r²SCAN with HSE06's shift run on La₂O₃-TiO₂-HfO₂-Ta₂O₅ glass (molar ratio 41.3:39.1:15.9:3.6) (remark: a learned potential made the glass) finished: calculated Tauc gap = 4.63 eV, refractive index at 633 nm = 2.113
r²SCAN with HSE06's shift run on As₄₇S₂₈Se₂₅ glass (remark: a learned potential made the glass; this method failed a lab check: Tauc gap, between like materials) finished: calculated Tauc gap = 1.64 eV
r²SCAN with HSE06's shift run on amorphous La55Si29Hf16 oxide (remark: a learned potential made the glass) finished: calculated Tauc gap = 5.72 eV, refractive index at 633 nm = 1.917
r²SCAN with HSE06's shift run on TiO₂-Ta₂O₅-Al₂O₃ glass (molar ratio 68.4:19.7:11.8) (remark: a learned potential made the glass) finished: calculated Tauc gap = 4.13 eV, refractive index at 633 nm = 2.191
r²SCAN with HSE06's shift run on Hf₀.₆₇Si₀.₂₁Al₀.₁₂O₁.₂₉N₀.₄₃ glass (remark: a learned potential made the glass) finished: calculated Tauc gap = 4.25 eV, refractive index at 633 nm = 2.093
r²SCAN with HSE06's shift run on Se₅₄Ge₄₆ glass (remark: a learned potential made the glass; this method failed a lab check: Tauc gap, between like materials) finished: calculated Tauc gap = 0.988 eV
r²SCAN with HSE06's shift run on HfO₂-BaO-Sc₂O₃ glass (molar ratio 61.5:35.9:2.6) (remark: a learned potential made the glass) finished: calculated Tauc gap = 5.35 eV, refractive index at 633 nm = 1.964
r²SCAN with HSE06's shift run on amorphous Ge19Te42S39 (remark: a learned potential made the glass; this method failed a lab check: Tauc gap, between like materials) finished: calculated Tauc gap = 0.844 eV